First-principles data

Crystal  Case  Functional  Remark  Result
Si dangling bond (two Si and one O back bonds) near the interface of HfO2 on Si(001) with a SiO2 interlayer  0.6 Å into the Si from interface 1, the upper (001) face of Si against SiO2, total charge 0, reaction: Si-F + H2O → Si-OH + HF  RPBE  one path at one site in one model; not checked against measurements  ΔE‡ (forward) 1.08 eV; back-reaction barrier, Eb,rev 2.90 eV; energy difference between final and initial states, E_f − Ei -1.82 eV
missing O atom near the interface of amorphous SiO2 with amorphous InGaZnO4  3.1 Å into the amorphous InGaZnO4 from interface 2, total charge +1, reaction: H in the O vacancy → the vacancy + H on a nearby anion  HSE06  one path at one site in one model; not checked against measurements  ΔE‡ (forward) 1.00 eV
an O vacancy near the interface of amorphous HfO2 on amorphous InGaZnO4  1.0 Å into the amorphous InGaZnO4 from interface 1, total charge 0, reaction: the O vacancy + H2 → 2 H on its cations  HISS  one path at one site in one model; an end point may not be fully relaxed; not checked against measurements  ΔE‡ (forward) 0.94 eV; back-reaction barrier, Eb,rev 0.69 eV; energy difference between final and initial states, E_f − Ei 0.25 eV
oxygen vacancy near the Al2O3/GaN(0001) interface  1.1 Å into the amorphous Al2O3 from interface 2, the N face, (000-1), of GaN against Al2O3, total charge 0, reaction: among the atoms of the O vacancy + H2, a step that breaks O-Al, Al-O, Al-Al, Al-H and O-H and forms Al-O, Al-H, Al-H, Al-O, Al-H, Al-O and Al-H  r²SCAN+rVV10  one path at one site in one model; a more direct path may be much lower; the start differs between HSE06 and r2SCAN; not checked against measurements  ΔE‡ (forward) 0.31 eV
missing O atom near the interface of amorphous HfO2 with amorphous SiO2  5.5 Å into the amorphous HfO2 from interface 1, total charge +2, reaction: H in the O vacancy + H on a nearby anion → the vacancy + H2  HISS  one path at one site in one model; not checked against measurements  ΔE‡ (forward) 1.17 eV
dangling bond on an N atom bonded to three Al, near the Al2O3–Al0.25Ga0.75N(0001) interface  1.1 Å into the Al0.25Ga0.75N from interface 2, the N face, (000-1), of Al0.25Ga0.75N against Al2O3, total charge 0, reaction: N• + H2 → N-H + H  RPBE  one path at one site in one model; the start was held apart, and is no minimum; the H2 is bound to the site; the released atom ends up bonded, not free; a doubtful saddle; no saddle lies above both ends; not checked against measurements  ΔE‡ (forward) 0.00 eV
a Si dangling bond (backed by two N and one O) near the interface of Si2N2O on Si(001)  3.4 Å into the amorphous Si2N2O from interface 2, total charge 0, reaction: Si-H + NH3 → Si-NH2 + H2  HSE06  one path at one site in one model; the bonds that change differ from those named; not checked against measurements  ΔE‡ (forward) 2.48 eV; back-reaction barrier, Eb,rev 0.98 eV; energy difference between final and initial states, E_f − Ei 1.50 eV
near-interface Si dangling bond with two O and one Si back-bonds at SiO2 on Si(001) (model 2)  0.9 Å into the amorphous SiO2 from interface 1, total charge +1, reaction: Si-H + H on an anion → bare Si + H2  HSE06  one path at one site in one model; the bonds that change differ from those named; the reactants have a lower arrangement; this method missed its lab check  ΔE‡ (forward) 0.35 eV
O vacancy near the interface between amorphous Al2O3 and bixbyite In2O3(001), Al2O3 on top  1.2 Å into the amorphous Al2O3 from interface 1, total charge +1, reaction: H in the O vacancy → the vacancy + H on a nearby anion  HISS  one path at one site in one model; may include a change elsewhere in the stack; not checked against measurements  ΔE‡ (forward) 1.50 eV; back-reaction barrier, Eb,rev 0.52 eV; energy difference between final and initial states, E_f − Ei 0.98 eV
N dangling bond (backed by two Ga and one Al) near the interface of Si3N4 on the polar faces of Al0.25Ga0.75N  1.0 Å into the Al0.25Ga0.75N from interface 2, the N face, (000-1), of Al0.25Ga0.75N against Si3N4, total charge 0, reaction: N-H + H′2 → N-H′ + HH′  HISS  one path at one site in one model; an end point may not be fully relaxed; more than one step, with one saddle converged; not checked against measurements  ΔE‡ (forward) 1.68 eV
missing O atom near the interface of amorphous HfO2 with amorphous InGa3Zn2O8  0.7 Å into the amorphous InGa3Zn2O8 from interface 1, total charge 0, reaction: the O vacancy + H2 → 2 H on its cations  r²SCAN+rVV10  one path at one site in one model; an end point may not be fully relaxed; more than one step, with one saddle converged; not checked against measurements  ΔE‡ (forward) 1.42 eV
missing O atom near the interface of amorphous Al2O3 with amorphous InGaZnO4  0.2 Å into the amorphous InGaZnO4 from interface 1, total charge +1, reaction: H in the O vacancy → the vacancy + H on a nearby anion  r2SCAN  one path at one site in one model; not checked against measurements  ΔE‡ (forward) 1.61 eV
interface-adjacent O vacancy in the Al2O3/In0.5Ga0.5As(001) heterostructure with a cation-terminated In0.5Ga0.5As surface  0.1 Å into the In0.5Ga0.5As from interface 1, the upper cation-terminated (001) face of In0.5Ga0.5As against Al2O3, total charge +2, reaction: H in the O vacancy + H on a nearby anion → the vacancy + H2  HSE06  one path at one site in one model; not checked against measurements  ΔE‡ (forward) 1.51 eV
a regular O atom near the interface of amorphous Al2O3 on amorphous InGaZn4O7  3.0 Å into the amorphous Al2O3 from interface 2, total charge +1, reaction: O-H → H on another O, sought towards the channel's middle  HISS  one path at one site in one model; not checked against measurements  ΔE‡ (forward) 0.19 eV; back-reaction barrier, Eb,rev 1.08 eV; energy difference between final and initial states, E_f − Ei -0.89 eV
an O dangling bond (backed by one Si) near the interface of SiO2 on Si0.75Ge0.25(001) strained to Si  5.3 Å into the amorphous SiO2 from interface 1, total charge 0, reaction: O-H + H′2 → O-H′ + HH′  r²SCAN+rVV10  one path at one site in one model; the reactants have a lower arrangement; the same calculation in HSE06 missed its lab check  ΔE‡ (forward) 2.73 eV
O vacancy close to the Si(001)/Al2O3 interface  1.4 Å into the amorphous Al2O3 from interface 1, the upper (001) face of Si against Al2O3, total charge +1, reaction: H in the O vacancy → the vacancy + H on a nearby anion  HISS  one path at one site in one model; not checked against measurements  ΔE‡ (forward) 2.65 eV; back-reaction barrier, Eb,rev 0.04 eV; energy difference between final and initial states, E_f − Ei 2.61 eV
a Si dangling bond (backed by two N and one O) near the interface of Si4O5N2 on Si(001)  1.9 Å into the amorphous Si4O5N2 from interface 1, total charge 0, reaction: Si• + H2O → Si-OH + H  r²SCAN+rVV10  one path at one site in one model; an end point may not be fully relaxed; more than one step, with one saddle converged; the path dips below its start; not checked against measurements  ΔE‡ (forward) 0.53 eV
Si dangling bond back-bonded to three C atoms near the interface of SiO2 on the polar faces of 4H-SiC (model 3)  0.6 Å into the 4H-SiC from interface 1, the Si face, (0001), of 4H-SiC against SiO2, total charge +1, reaction: Si-H + H on an anion → bare Si + H2  HISS  one path at one site in one model; the reactants have a lower arrangement; the same calculation in HSE06 missed its lab check  ΔE‡ (forward) 0.93 eV; energy difference between final and initial states, E_f − Ei 0.40 eV
missing O atom near the interface of amorphous HfO2 with amorphous In3GaZn2O8  2.8 Å into the amorphous In3GaZn2O8 from interface 2, total charge 0, reaction: the O vacancy + H2 → 2 H on its cations  HISS  one path at one site in one model; not checked against measurements  ΔE‡ (forward) 0.70 eV; back-reaction barrier, Eb,rev 1.20 eV; energy difference between final and initial states, E_f − Ei -0.50 eV
a regular Si-O bond near the interface of SiO2 on the polar faces of GaN  1.3 Å into the amorphous SiO2 from interface 1, the Ga face, (0001), of GaN against SiO2, total charge 0, reaction: among the atoms of Si-O + H2, a step that breaks Ga-O and H-H and forms Ga-H and O-H  HISS  one path at one site in one model; a more direct path may be much lower; not checked against measurements  ΔE‡ (forward) 2.71 eV; back-reaction barrier, Eb,rev 2.64 eV
a Ga dangling bond (backed by three N) near the interface of SiO2 on the polar faces of Al0.25Ga0.75N  0.6 Å into the Al0.25Ga0.75N from interface 1, the metal face, (0001), of Al0.25Ga0.75N against SiO2, total charge 0, reaction: Ga• + H2 → Ga-H + H  r2SCAN  one path at one site in one model; the H2 is bound to the site; the released atom ends up bonded, not free; not checked against measurements  ΔE‡ (forward) 1.00 eV; back-reaction barrier, Eb,rev 0.81 eV; energy difference between final and initial states, E_f − Ei 0.19 eV
V_O near the interface of HfO2/SiO2 on Si0.75Ge0.25(001) pseudomorphically strained to Si  1.2 Å into the amorphous SiO2 from interface 1, the upper (001) face of Si0.75Ge0.25 against SiO2, total charge +1, reaction: among the atoms of Si-H-Si, a step that breaks Si-H and forms O-H  HSE06  one path at one site in one model; a more direct path may be much lower; not checked against measurements  ΔE‡ (forward) 2.80 eV
an O vacancy near the interface of Hf0.5Zr0.5O2/SiO2 on Si(001)  0.1 Å into the amorphous SiO2 from interface 2, the first interface of SiO2 with Hf0.5Zr0.5O2, total charge +1, reaction: H in the O vacancy → the vacancy + H on a nearby anion  r2SCAN  one path at one site in one model; not checked against measurements  ΔE‡ (forward) 2.16 eV
regular Si-O bond near the interface of orthorhombic Hf0.5Zr0.5O2(100) on amorphous SiO2  0.6 Å into the amorphous SiO2 from interface 1, total charge 0, reaction: Si-O + H2 → Si-H + H-O  RPBE  one path at one site in one model; may include a change elsewhere in the stack; not checked against measurements  ΔE‡ (forward) 2.73 eV; back-reaction barrier, Eb,rev 0.60 eV; energy difference between final and initial states, E_f − Ei 2.13 eV